TASK gives a missing Si atom close to the Si₄O₅N₂/Si(001) heterointerface (0.6 Å into the Si from interface 2, at a site bonded to 2 O + 2 Si) (remark: one site in one model; shallow levels aren't counted; includes a wider rearrangement of the stack) a stable charge across the gap of Si of 0.00 e.